DFT results

Ti5Se4 (titanium selenide) (I4/m) | DFT-r2SCAN | mean phonon frequency ⟨ω⟩ for Ti atoms 220 cm-1 | mean phonon frequency ⟨ω⟩ for Se atoms 165 cm-1
nitratine (NaNO3) (R-3c) | DFT-r2SCAN | mean phonon frequency ⟨ω⟩ for Na atoms 185 cm-1 | mean phonon frequency ⟨ω⟩ for N atoms 947 cm-1 | mean phonon frequency ⟨ω⟩ for O atoms 472 cm-1
LuBi2O4Br (P4/mmm) | DFT-r2SCAN | mean phonon frequency ⟨ω⟩ for Lu atoms 118 cm-1 | mean phonon frequency ⟨ω⟩ for Bi atoms 116 cm-1 | mean phonon frequency ⟨ω⟩ for O atoms 396 cm-1 | mean phonon frequency ⟨ω⟩ for Br atoms 86 cm-1
LaCuS2 (lanthanum copper sulfide) (P21/c) | DFT-r2SCAN | mean phonon frequency ⟨ω⟩ for La atoms 113 cm-1 | mean phonon frequency ⟨ω⟩ for Cu atoms 105 cm-1 | mean phonon frequency ⟨ω⟩ for S atoms 230 cm-1
CaZrRuO6 (calcium zirconium ruthenium oxide) (P-31c) | DFT-r2SCAN | phonon band center 338 cm-1 | Debye temp. (from avg. phonon frequency) 649 K | largest frequency gap in the phonon band structure 13 cm-1 | ZPVE 62.9 meV per atom | heat capacity per unit mass at constant volume and 298 K 0.534 J/(g K)
PbSe3 (P21/m) | r2SCAN+rVV10 | mean phonon frequency ⟨ω⟩ for Pb atoms 66 cm-1 | mean phonon frequency ⟨ω⟩ for Se atoms 124 cm-1
KCeS2 (R-3m) | r2SCAN+rVV10 | mean phonon frequency ⟨ω⟩ for K atoms 124 cm-1 | mean phonon frequency ⟨ω⟩ for Ce atoms 114 cm-1 | mean phonon frequency ⟨ω⟩ for S atoms 202 cm-1
Cs2Au2TiTe4 (cesium gold titanium telluride) (C222) | r2SCAN+rVV10 | mean phonon frequency ⟨ω⟩ for Cs atoms 56 cm-1 | mean phonon frequency ⟨ω⟩ for Au atoms 60 cm-1 | mean phonon frequency ⟨ω⟩ for Ti atoms 241 cm-1 | mean phonon frequency ⟨ω⟩ for Te atoms 106 cm-1
BaPr2MnS5 (I4/mcm) | DFT-r2SCAN | mean phonon frequency ⟨ω⟩ for Ba atoms 70 cm-1 | mean phonon frequency ⟨ω⟩ for Pr atoms 108 cm-1 | mean phonon frequency ⟨ω⟩ for Mn atoms 186 cm-1 | mean phonon frequency ⟨ω⟩ for S atoms 207 cm-1
SrLaCrO4 (strontium lanthanum chromium oxide) (I4mm) | r2SCAN+U | mean phonon frequency ⟨ω⟩ for Sr atoms 148 cm-1 | mean phonon frequency ⟨ω⟩ for La atoms 134 cm-1 | mean phonon frequency ⟨ω⟩ for Cr atoms 334 cm-1 | mean phonon frequency ⟨ω⟩ for O atoms 384 cm-1
MnZrS3 (P21/m) | DFT-r2SCAN | mean phonon frequency ⟨ω⟩ for Mn atoms 141 cm-1 | mean phonon frequency ⟨ω⟩ for Zr atoms 173 cm-1 | mean phonon frequency ⟨ω⟩ for S atoms 250 cm-1
Ba2Si (barium silicide) (Pnma) | DFT-r2SCAN | phonon band center 102 cm-1 | Debye temp. (from avg. phonon frequency) 195 K | largest frequency gap in the phonon band structure 45 cm-1 | ZPVE 19.0 meV per atom | heat capacity per unit mass at constant volume and 298 K 0.241 J/(g K)